Computed values

At the PBEsol on HSE06 geometries level, an O vacancy (charge +1; spin moment 1 μB; 5.4 Å into the amorphous SiO2 from the interface at the C face (000-1) of 4H-SiC; nearest its centre are Si at 2.4 Å, O at 2.4 Å and O at 2.4 Å) in a stack of nitrided SiO2 on the (0001) and (000-1) faces of 4H-SiC (remark: atoms' shifts narrowly missed their lab check; one small model of the interface; the carrier is trapped on other atoms nearby) shows a defect-induced Si 2p core-level binding energy shift (initial-state approximation, single atom at 4.0 Å from the defect centre, higher-valued of 2 groups there) of 0.84 eV, an initial-state contribution to the defect-induced O 1s binding-energy shift ΔE_B of an individual atom 4.0 Å from the defect center (algebraically lower of 2 distinct shifts at that distance) of -0.53 eV, a defect-induced O 1s core-level binding energy shift (initial-state approximation, single atom at 4.0 Å from the defect centre, higher-valued of 2 groups there) of 0.25 eV and a defect-induced O 1s BE shift in the initial-state approximation (one atom, 4.2 Å from the defect center) of 2.60 eV. According to PBEsol on HSE06 geometries, a Si dangling bond (backed by two Si and one O) with added NH2 (charge 0; 0.4 Å into the amorphous HfO2 from the interface; nearest its centre are N at 0.3 Å, H at 1.0 Å and H at 1.1 Å) in a stack of (001)Si/HfO2 structure (remark: atoms' shifts narrowly missed their lab check; one small model of the interface) has a defect-induced Si 2p BE shift in the initial-state approximation (one atom, 4.0 Å from the defect center) of 0.04 eV, a defect-induced Hf 4f BE shift in the initial-state approximation (one atom, 4.0 Å from the defect center) of -0.04 eV, a defect-induced Hf 4f BE shift in the initial-state approximation (one atom, 4.2 Å from the defect center) of 0.02 eV, a defect-induced Hf 4f BE shift in the initial-state approximation (one atom, 4.3 Å from the defect center) of 0.01 eV, a defect-induced Si 2p BE shift in the initial-state approximation (one atom, 4.3 Å from the defect center) of 0.03 eV and a defect-induced Si 2p BE shift in the initial-state approximation (one atom, 4.4 Å from the defect center) of 0.02 eV. At the PBEsol on HSE06 geometries level, a Si dangling bond (backed by two Si and one Ge) (charge 0; spin moment 1 μB; 1.0 Å into the Si0.75Ge0.25 from the interface; nearest its centre are Si at 0.0 Å, Si at 2.3 Å and Si at 2.3 Å) in a stack of nitrided SiO2 on Si0.75Ge0.25(110) strained to the Si lattice constant (remark: atoms' shifts narrowly missed their lab check; one small model of the interface) shows a defect-induced Si 2p BE shift in the initial-state approximation (one atom, 3.7 Å from the defect center) of 0.05 eV, a defect-induced O 1s BE shift in the initial-state approximation (one atom, 3.7 Å from the defect center) of -0.01 eV, an average initial-state Si 2p BE shift due to the defect for 2 atoms 3.8 Å from its center of -0.01 eV, an average initial-state Si 2p BE shift due to the defect for 4 atoms 3.9 Å from its center of -0.01 eV, a defect-induced O 1s BE shift in the initial-state approximation (one atom, 4.1 Å from the defect center) of -0.01 eV and a defect-induced O 1s BE shift in the initial-state approximation (one atom, 4.2 Å from the defect center) of -0.02 eV.